## RbAuSeS₂ (C2/c, #15)
PET-MAD-S 1.6+D3(BJ) (machine-learned potential) results
shear modulus (Hill average): 7.63 GPa
Young's modulus (Hill average): 19.98 GPa
Poisson's ratio (Hill average): 0.310
longitudinal speed of sound in a polycrystal: 2.322 km/s
transverse speed of sound in a polycrystal: 1.219 km/s
elastic Debye temperature: 134.4 K

## Mn₃Fe₉CoNi₂ (Cm, #8)
MEAM (force field) results
shear modulus (Hill average): 49.81 GPa
Young's modulus (Hill average): 136.2 GPa
highest zone-centre vibration of the computed cell: 256.9 cm⁻¹
energy of mixing from MnFe3Ni and MnFe3Co in the R3m structure: 0.180 meV/atom
Poisson's ratio (Hill average): 0.367
longitudinal speed of sound in a polycrystal: 5.453 km/s

## Ga₄AlP₃As₂ (R3m, #160)
MACE-MPA-0 (machine-learned potential) results
shear modulus (Hill average): 40.95 GPa
Young's modulus (Hill average): 104.9 GPa
elastic constant C11: 142.2 GPa
elastic constant C12: 53.16 GPa
elastic constant C13: 45.06 GPa
elastic constant C33: 146.2 GPa

## InGa4P4Sb (Imm2)
PET-OMat-S+D3(BJ) (machine-learned potential) results
shear modulus (Hill average): 38.68 GPa
Young's modulus (Hill average): 97.63 GPa
Poisson's ratio (Hill average): 0.262
Vickers hardness (empirical estimate): 5.841 GPa
longitudinal speed of sound in a polycrystal: 5.050 km/s
transverse speed of sound in a polycrystal: 2.868 km/s

## Ir3Co11 (P-6m2)
MACE-MPA-0 (machine-learned potential) results
shear modulus (Hill average): 114.7 GPa
Young's modulus (Hill average): 296.9 GPa
elastic constant C11: 447.7 GPa
elastic constant C12: 183.1 GPa
elastic constant C13: 130.1 GPa
elastic constant C33: 397.0 GPa

## Ag2SnTe3 (Cc)
GGA-PBEsol results
shear modulus (Hill average): 12.94 GPa
Young's modulus (Hill average): 35.32 GPa
Poisson's ratio (Hill average): 0.365

## VMoB2 (Pmc21)
SevenNet-0 (machine-learned potential) results
shear modulus (Hill average): 88.04 GPa
Young's modulus (Hill average): 239.6 GPa
highest zone-centre vibration of the computed cell: 645.0 cm⁻¹
energy of mixing from VB and MoB in the Pnma structure: 30.68 meV/atom
Poisson's ratio (Hill average): 0.361
longitudinal speed of sound in a polycrystal: 7.531 km/s

## perovskite yttrium scandate
GGA-PBEsol results
shear modulus (Hill average): 86.20 GPa
Young's modulus (Hill average): 222.4 GPa
Poisson's ratio (Hill average): 0.290
longitudinal speed of sound in a polycrystal: 7.625 km/s
transverse speed of sound in a polycrystal: 4.148 km/s
elastic Debye temperature: 600.8 K

## Ge₅Si₄C (R3m, #160)
PET-OMat-S (machine-learned potential) results
shear modulus (Hill average): 48.42 GPa
Young's modulus (Hill average): 120.3 GPa
elastic constant C11: 135.5 GPa
elastic constant C12: 48.93 GPa
elastic constant C13: 37.79 GPa
elastic constant C33: 182.8 GPa

## Y2Zn3 (Cmcm)
PET-MAD-S 1.6 (machine-learned potential) results
shear modulus (Hill average): 30.37 GPa
Young's modulus (Hill average): 78.37 GPa
highest zone-centre vibration of the computed cell: 201.4 cm⁻¹
Poisson's ratio (Hill average): 0.290
longitudinal speed of sound in a polycrystal: 4.197 km/s
transverse speed of sound in a polycrystal: 2.282 km/s

## Ti₂MoWCo₆Pt₆ (I4̄2m, #121)
EAM (force field) results
shear modulus (Hill average): 59.73 GPa
Young's modulus (Hill average): 164.1 GPa
highest zone-centre vibration of the computed cell: 284.0 cm⁻¹
energy of mixing from TiMoCo3Pt3 and TiWCo3Pt3 in the P-4m2 structure: -0.989 meV/atom
Poisson's ratio (Hill average): 0.373
longitudinal speed of sound in a polycrystal: 4.577 km/s

## YbNi₂AsP (Fmm2, #42)
r²SCAN results
shear modulus (Hill average): 63.53 GPa
Young's modulus (Hill average): 162.3 GPa
energy of mixing from YbNi2P2 and YbNi2As2 in the I4/mmm structure: 8.286 meV/atom
Poisson's ratio (Hill average): 0.278
longitudinal speed of sound in a polycrystal: 4.814 km/s
transverse speed of sound in a polycrystal: 2.671 km/s

## V3Mn2Al2 (R-3m)
PET-OMat-S (machine-learned potential) results
shear modulus (Hill average): 84.42 GPa
Young's modulus (Hill average): 215.1 GPa
elastic constant C11: 292.7 GPa
elastic constant C12: 109.6 GPa
elastic constant C13: 81.42 GPa
elastic constant C33: 297.4 GPa

## Hf₅Se₈ (C2/m, #12)
MACE-MPA-0 (machine-learned potential) results
shear modulus (Hill average): 31.65 GPa
Young's modulus (Hill average): 79.30 GPa
highest zone-centre vibration of the computed cell: 210.3 cm⁻¹
Poisson's ratio (Hill average): 0.253
longitudinal speed of sound in a polycrystal: 3.416 km/s
transverse speed of sound in a polycrystal: 1.965 km/s

## IrPt₃Si₄ (Pm, #6)
PET-OMat-S (machine-learned potential) results
shear modulus (Hill average): 78.41 GPa
Young's modulus (Hill average): 206.5 GPa
Poisson's ratio (Hill average): 0.317

## TiVAl₂ (I4/mmm, #139)
PET-OMat-S (machine-learned potential) results
shear modulus (Hill average): 68.07 GPa
Young's modulus (Hill average): 176.6 GPa
elastic constant C11: 192.3 GPa
elastic constant C12: 147.5 GPa
elastic constant C13: 113.9 GPa
elastic constant C33: 178.7 GPa

## MnNi3Ga (C2/c)
r²SCAN results
remark: doubtful
shear modulus (Hill average): 60.27 GPa
Young's modulus (Hill average): 161.7 GPa
Poisson's ratio (Hill average): 0.341
longitudinal speed of sound in a polycrystal: 5.393 km/s
transverse speed of sound in a polycrystal: 2.647 km/s
elastic Debye temperature: 390.8 K

## HfZr₂Cu (P4/mmm, #123)
MACE-MPA-0 (machine-learned potential) results
shear modulus (Hill average): 40.83 GPa
Young's modulus (Hill average): 108.8 GPa
elastic constant C11: 162.3 GPa
elastic constant C12: 61.30 GPa
elastic constant C13: 96.77 GPa
elastic constant C33: 137.9 GPa

## Rh₃Ga (Pmmn, #59)
PET-OMat-S (machine-learned potential) results
shear modulus (Hill average): 61.94 GPa
Young's modulus (Hill average): 169.1 GPa
Poisson's ratio (Hill average): 0.365
longitudinal speed of sound in a polycrystal: 5.123 km/s
transverse speed of sound in a polycrystal: 2.364 km/s
elastic Debye temperature: 327.6 K

## MoWPt2 (C2/m)
PET-OMAD-S (machine-learned potential) results
shear modulus (Hill average): 144.1 GPa
Young's modulus (Hill average): 372.2 GPa
highest zone-centre vibration of the computed cell: 217.9 cm⁻¹
energy of mixing from MoPt and WPt in the Pmma structure: -2.449 meV/atom
Poisson's ratio (Hill average): 0.292
longitudinal speed of sound in a polycrystal: 5.131 km/s

## V₇Ru (I4/mmm, #139)
PET-OMat-S (machine-learned potential) results
shear modulus (Hill average): 48.88 GPa
Young's modulus (Hill average): 135.3 GPa
elastic constant C11: 255.8 GPa
elastic constant C12: 194.2 GPa
elastic constant C13: 137.9 GPa
elastic constant C33: 308.9 GPa

## Li₃Hg₂In₃Se₈ (P4̄, #81)
r²SCAN results
shear modulus (Hill average): 14.36 GPa
Young's modulus (Hill average): 38.19 GPa
elastic constant C11: 47.08 GPa
elastic constant C12: 30.20 GPa
elastic constant C13: 32.91 GPa
elastic constant C33: 50.69 GPa

## In₆GaN₇ (I4̄m2, #119)
GGA-PBEsol results
shear modulus (Hill average): 57.30 GPa
Young's modulus (Hill average): 151.4 GPa
elastic constant C11: 236.9 GPa
elastic constant C12: 65.28 GPa
elastic constant C13: 120.4 GPa

## BaSrPt2Te2 (Imm2)
SOGGA results
shear modulus (Hill average): 29.27 GPa
Young's modulus (Hill average): 76.85 GPa
highest zone-centre vibration of the computed cell: 180.2 cm⁻¹
Poisson's ratio (Hill average): 0.313
longitudinal speed of sound in a polycrystal: 3.443 km/s
transverse speed of sound in a polycrystal: 1.798 km/s